DFT results

Calculations on AuZn (space group Pmma) (on the lattice of AuAg) with PET-MAD-S 1.6 (machine-learned potential) yield a highest zone-centre vibration of the computed cell of 122.5 cm⁻¹.
Calculations on Hf4Se4Te3S (space group P3m1) with rVV10 yield a highest zone-centre vibration of the computed cell of 269.1 cm⁻¹ and an energy of mixing from HfSeTe and HfSeS in the P3m1 structure of 6.057 meV/atom.
Calculations on TaNi2Al (space group Immm) with EAM (force field) yield a highest zone-centre vibration of the computed cell of 293.5 cm⁻¹.
Calculations on B2 LaIn with PBEsol yield a highest zone-centre vibration of the computed cell of 117.4 cm⁻¹ and a Poisson's ratio (Hill average) of 0.327.
With PET-MAD-S 1.6 (machine-learned potential), we obtain for cinnabar-type mercury selenide (same cell size and shape as CdSe) a highest zone-centre vibration of the computed cell of 225.0 cm⁻¹.
With HSE06, we obtain for W3SiGe5 (space group C2) a highest zone-centre vibration of the computed cell of 360.2 cm⁻¹ and an energy of mixing from WSi2 and WGe2 in the P6222 structure of 14.75 meV/atom.
With r2SCAN, we obtain for Nb3Pd (space group Pm-3n) a highest zone-centre vibration of the computed cell of 248.8 cm⁻¹, a Poisson's ratio (Hill average) of 0.327, a longitudinal speed of sound in a polycrystal of 5.694 km/s, a transverse speed of sound in a polycrystal of 2.889 km/s and an elastic Debye temperature of 372.7 K.
With PBEsol, we obtain for BaSrTiTe4 (space group P21/m) a highest zone-centre vibration of the computed cell of 315.1 cm⁻¹.
With HSE06, we obtain for Ca2PdO4 (space group Cmmm) a highest zone-centre vibration of the computed cell of 556.8 cm⁻¹.
With r2SCAN, we obtain for CaAuAs (space group Cmcm) a highest zone-centre vibration of the computed cell of 220.8 cm⁻¹.
With PBEsol+D4, we obtain for GaBN2 (space group P-4m2) a highest zone-centre vibration of the computed cell of 943.0 cm⁻¹.
Calculations on LiH3S2 (space group C2/m) with r2SCAN+D3(BJ) yield a highest zone-centre vibration of the computed cell of 2661 cm⁻¹.
Calculations on GeO2 (germanium dioxide) (space group Cmc21) with rVV10 yield a highest zone-centre vibration of the computed cell of 641.6 cm⁻¹.
With r2SCAN, we obtain for ordered In0.5Ga0.5VO4 (space group C2/m) a highest zone-centre vibration of the computed cell of 953.6 cm⁻¹ and an energy of mixing from InVO4 and GaVO4 in the Cmcm structure of -0.901 meV/atom.
With r2SCAN+D3(BJ), we obtain for TiZr2S2Se4 (space group C2/m) a highest zone-centre vibration of the computed cell of 316.8 cm⁻¹.
With r2SCAN, we obtain for MnHgCl2 (space group C2/m) (+0.8% (010) biaxial strain) a highest zone-centre vibration of the computed cell of 261.9 cm⁻¹ and a largest spin moment on one atom of 4.557 μB.